Computed values

| Crystal | Theory | Remark | Ead (negative = bound) [eV] | Formation energy relative to CH₄(g), H₂O(g) and H₂(g) [eV] |
|---|---|---|---|---|
| CO* on Rh(100) | optB88-vdW//rev-vdW-DF2 | the same calculation in rev-vdW-DF2 missed its lab check | -2.06 | 0.57 |